Crystal; System; Functional; Remark; Result
α-quartz SiO2(0001) with 9.7 geminal silanols per nm², after adding 2.8 HF per nm²; one impact of a neutral 25 eV Ar atom, incident along the normal, on a line that passes 1.49 Å from H 2.4 Å above the top and 1.65 Å from O 1.6 Å above the top, slab at 0 K, depths below the host's highest atom, negative above it; r2SCAN molecular dynamics; "the total energy wasn't well conserved; one trajectory, not a mean"; "kinetic energy of the projectile (at 38.4 fs) 10.06 eV; kinetic energy of the projectile (at 39.9 fs) 8.33 eV; kinetic energy of the projectile (at 81.2 fs) 0.50 eV; kinetic energy of the projectile (at 158.7 fs) 0.57 eV; kinetic energy of the projectile (at 250.9 fs) 1.01 eV; kinetic energy of the projectile (at 304.8 fs) 1.05 eV"
surface obtained by adding 13.5 F atoms per nm² to pristine Si(100) with tilted dimers in p(2×2) order; one impact of a neutral 25 eV He atom, projectile launched perpendicular to the surface, aimed to miss fluorine at height 1.0 Å by 0.72 Å and silicon at depth 0.2 Å by 1.81 Å, 0 K substrate, negative depths lie above the highest host atom; r2SCAN molecular dynamics; one trajectory, not a mean; kinetic energy of the projectile (at 77.1 fs) 6.69 eV